Computed values

| compound | symmetry | method | result |
|---|---|---|---|
| Y3NiZn3Ge2 | P-62m | r2SCAN meta-GGA | Y 4d electron count per atom (filled states) 2.3; Y 4d-band center vs. EF (occupied states) -2.26 eV; Ni 3d electron count per atom (filled states) 8.9; Ni 3d-band center vs. EF (occupied states) -1.62 eV; Zn 3d electron count per atom (filled states) 9.9; Zn 3d-band center vs. EF (occupied states) -7.21 eV |
| Mg2Pt5CuB2 | No. 127 | r2SCAN meta-GGA | Pt 5d electron count per atom (filled states) 9.0; Pt 5d-band center vs. EF (occupied states) -4.28 eV; Cu 3d electron count per atom (filled states) 9.7; Cu 3d-band center vs. EF (occupied states) -2.81 eV; B 2p electron count per atom (filled states) 2.7; B 2p-band center vs. EF (occupied states) -5.52 eV |
| C12H18N4O | No. 2 | r2SCAN+rVV10 | C 2p electron count per atom (filled states) 2.8; mean energy of the filled carbon 2p states measured from the valence band edge -4.54 eV; H 1s electron count per atom (filled states) 0.6; mean energy of the filled hydrogen 1s states measured from the valence band edge -4.80 eV; O 2p electron count per atom (filled states) 4.7; mean energy of the filled oxygen 2p states measured from the valence band edge -3.16 eV |
| Ni2IrPd | No. 166 | r2SCAN meta-GGA | Ni 3d electron count per atom (filled states) 8.7; Ni 3d-band center vs. EF (occupied states) -2.14 eV; Ir 5d electron count per atom (filled states) 8.0; Ir 5d-band center vs. EF (occupied states) -3.74 eV; Pd 4d electron count per atom (filled states) 9.3; Pd 4d-band center vs. EF (occupied states) -3.27 eV |
| CeRuB2 | No. 62 | r2SCAN meta-GGA | Ce 5d electron count per atom (filled states) 2.3; Ce 5d-band center vs. EF (occupied states) -3.12 eV; Ce 4f electron count per atom (filled states) 1.0; Ce 4f-band center vs. EF (occupied states) -1.21 eV; Ru 4d electron count per atom (filled states) 7.1; Ru 4d-band center vs. EF (occupied states) -2.84 eV |
| Sr4Pt9Al13 | No. 187 | r2SCAN meta-GGA | Pt 5d electron count per atom (filled states) 9.1; Pt 5d-band center vs. EF (occupied states) -3.91 eV; Al 3p electron count per atom (filled states) 2.2; Al 3p-band center vs. EF (occupied states) -3.56 eV |
| Rb2CuAsO4 | No. 11 | r2SCAN meta-GGA | Rb 4p electron count per atom (filled states) 6.0; mean energy of the filled rubidium 4p states measured from the valence band edge -10.48 eV; Cu 3d electron count per atom (filled states) 9.6; mean energy of the filled copper 3d states measured from the valence band edge -1.34 eV; As 4s electron count per atom (filled states) 0.5; mean energy of the filled arsenic 4s states measured from the valence band edge -9.36 eV |
| Nb2Rh2GaBi | No. 122 | r2SCAN meta-GGA | Nb 4d electron count per atom (filled states) 4.1; mean energy of the filled niobium 4d states measured from the valence band edge -2.04 eV; Rh 4d electron count per atom (filled states) 8.2; mean energy of the filled rhodium 4d states measured from the valence band edge -2.98 eV; Ga 4s electron count per atom (filled states) 1.2; mean energy of the filled gallium 4s states measured from the valence band edge -6.33 eV |
| Fr5CuPoO2 | P4/mmm | r2SCAN+rVV10 | Cu 3d electron count per atom (filled states) 9.5; mean energy of the filled copper 3d states measured from the valence band edge -2.00 eV; Po 6p electron count per atom (filled states) 5.2; mean energy of the filled polonium 6p states measured from the valence band edge -1.63 eV; O 2p electron count per atom (filled states) 5.3; mean energy of the filled oxygen 2p states measured from the valence band edge -2.20 eV |
| HfZr2Ni4Bi2Sb2 | No. 121 | r2SCAN meta-GGA | Sb 5p electron count per atom (filled states) 3.7; mean energy of the filled antimony 5p states measured from the valence band edge -3.42 eV |
| Mn2Si2O7 | No. 12 | r2SCAN+U | Mn 3d electron count per atom (filled states) 4.9; mean energy of the filled manganese 3d states measured from the valence band edge -2.95 eV; Si 3p electron count per atom (filled states) 0.9; mean energy of the filled silicon 3p states measured from the valence band edge -4.54 eV; O 2p electron count per atom (filled states) 5.1; mean energy of the filled oxygen 2p states measured from the valence band edge -2.88 eV |
| SnTeSe | No. 62 | r2SCAN+rVV10 | Sn 5s electron count per atom (filled states) 1.7; Sn 5s-band center vs. EF (occupied states) -6.77 eV; Sn 5p electron count per atom (filled states) 2.0; Te 5s electron count per atom (filled states) 1.9; Te 5s-band center vs. EF (occupied states) -11.54 eV; Te 5p electron count per atom (filled states) 4.1 |
| LiSiTe2 | P-1 | r2SCAN+rVV10 | Si 3p electron count per atom (filled states) 2.6; Te 5s electron count per atom (filled states) 1.8; mean energy of the filled tellurium 5s states measured from the valence band edge -10.77 eV; Te 5p electron count per atom (filled states) 4.5; mean energy of the filled tellurium 5p states measured from the valence band edge -2.29 eV |
| Sr2Rh4Sb3As | P-4m2 | r2SCAN meta-GGA | Rh 4d electron count per atom (filled states) 8.5; Rh 4d-band center vs. EF (occupied states) -2.61 eV; Sb 5s electron count per atom (filled states) 1.6; Sb 5s-band center vs. EF (occupied states) -10.14 eV; Sb 5p electron count per atom (filled states) 3.5; Sb 5p-band center vs. EF (occupied states) -3.70 eV |
| FrRaBi | No. 62 | r2SCAN+rVV10 | Bi 6s electron count per atom (filled states) 1.9; mean energy of the filled bismuth 6s states measured from the valence band edge -9.18 eV; Bi 6p electron count per atom (filled states) 4.8; mean energy of the filled bismuth 6p states measured from the valence band edge -0.63 eV |
| La12MgCo6 | No. 204 | r2SCAN meta-GGA | La 5d electron count per atom (filled states) 2.3; La 5d-band center vs. EF (occupied states) -1.43 eV; La 4f electron count per atom (filled states) 0.2; La 4f-band center vs. EF (occupied states) -1.16 eV; Co 3d electron count per atom (filled states) 7.9; Co 3d-band center vs. EF (occupied states) -1.72 eV |